DFT results

clean Si(001)-(2×1) surface, ε_xx = ε_yy = +3.0%, reaction SiH2Cl2(g) → SiH2Cl* + Cl* (dissociative adsorption; the two halves go to facing atoms of two dimer rows) at whichever two nearby dimer atoms give the lowest path (bare Si and bare Si), lateral cell area of 2.51 nm² by RPBE//r2SCAN+rVV10 (remark: not checked against measurements; a bare dimer is flat rather than buckled in some state; on this stretched face a flat dimer may be lower; the surface has already gained unpaired spins) -> E_ads before reaction (negative = bound) 0.36 eV
gas-phase dissociation SnMeI2⁻ → SnI2⁻ + CH3 by ωB97M-V//ωB97X-D3(BJ) (remark: not checked against measurements) -> dissociation energy (T = 0 K) 2.44 eV
bond-switching model of amorphous SiO₂ at normal density, reaction Si-O + H2O → Si-OH + H-O of one molecule with one Si-O bond, one typical bond, r = 1.62 Å, θ(Si–O–Si) = 157°, nearest neighbors of attacked Si: 4 O, of leaving O: 2 Si by r2SCAN+rVV10 (remark: this method missed its lab check on reaction energies; the glass is a bond-switching model) -> reaction energy ΔE referenced to the isolated molecule and the bare glass, negative if favorable 0.49 eV
single Cu adatom on the Cu_0.75Zr_0.25 surface alloy on Cu(111) (alloyed in the top layer only) by PBEsol (remark: not checked against measurements; the added element's arrangement is assumed) -> E_a for hopping along the fast-diffusion direction 0.669 eV, E_a (exchange mechanism, adatom with surface atom) 0.728 eV
Hf (space group P63/mmc), O trapped at a vacancy, O next to 5 Hf by r²SCAN (remark: rough, from a coarse k-mesh) -> V_rel -5.2 Å3
an isolated pair of neutral Tl and Bi atoms, lowest electronic state found, head-on collision, by centre-of-mass energy by scalar-relativistic r2SCAN (remark: not checked against measurements) -> turning-point distance for a collision energy of 300 eV 1.087 angstrom, turning-point distance for a collision energy of 1000 eV 0.824 angstrom, turning-point distance for a collision energy of 3000 eV 0.614 angstrom
reaction [WO₂F(OH)(H₂O)₂] + HF ⇌ [WO₂F₂(H₂O)₂] + H₂O in aqueous solution by LC-ωPBE-D3(BJ)/SMD//B3LYP-D4 with no outer waters (remark: not checked against measurements, and ωB97M-V/SMD's mean absolute error on binding constants is 8.1 log units) -> log10 equilibrium constant (25 °C) 5.7
Ti(CH3)(NH)Cl3 adsorbed on N/Ti-terminated TiN(100) by rev-vdW-DF2 -> d(Ti–N) in the adsorbate 1.85 angstrom
aqueous reaction H3PO4 + Si(OH)3(OSiF(OSi(OH)3)2) → SiF(OSi(OH)3)2(OP(O)(OH)2) + Si(OH)4, 1 M in pure H2O, no dissociation, no explicit solvent waters by ωB97M-V/SMD//B3LYP-D4 (remark: checked against only a few measurements) -> reaction free energy at 25 °C 3.3 kJ/mol, Δ_rE (electronic) 8.2 kJ/mol
TiN(111)/o-Hf₀.₅Zr₀.₅O₂/TiN(111) capacitor, model's 70 O atoms bonded to two Hf and two Zr in the orthorhombic Hf0.5Zr0.5O2 in a stack by PBEsol on r2SCAN geometries (remark: atoms' shifts narrowly missed their lab check; one small model of the interface; the stack's own moments are left out; the shift's zero is unsure by a few tenths of an eV) -> mean initial-state O 1s binding-energy shift (relative to the mean line 3 to 5.5 Å from the metal in the orthorhombic Hf0.5Zr0.5O2) 0.07 eV, lowest initial-state O 1s binding-energy shift (relative to the mean line 3 to 5.5 Å from the metal in the orthorhombic Hf0.5Zr0.5O2) -0.22 eV, highest initial-state O 1s binding-energy shift (relative to the mean line 3 to 5.5 Å from the metal in the orthorhombic Hf0.5Zr0.5O2) 0.47 eV
FeSi-type AuBe, r2SCAN-optimized geometry by HSE06 + Boltzmann transport with a constant relaxation time (remark: the same calculation in r2SCAN missed its lab check on Hall coefficients for a constant mean free path; the mean Hall coefficient's sign depends on the scattering that is assumed) -> ordinary low-field Hall coefficient R_H at 295 K (negative for electrons) -0.212 ×10⁻¹⁰ m³/C
monoclinic HfO2 (space group P21/c), Ru on Hf's site, charge -3, spin 1/2, about C1 symmetry, nucleus: O with 3 Hf at 2.04 to 2.20 Å and 1 Ru at 2.06 Å, 2.06 Å from the atom with the most spin by PBEsol on HSE06 geometries (remark: this charge is never the stable one) -> ¹⁷O isotropic hyperfine coupling constant 0.86 MHz, anisotropic part b of the ¹⁷O hyperfine interaction (A∥ = a_iso + 2b) -0.80 MHz, ¹⁷O quadrupolar coupling constant C_Q -1.76 MHz, Voronoi spin population of the atom 0.007 electrons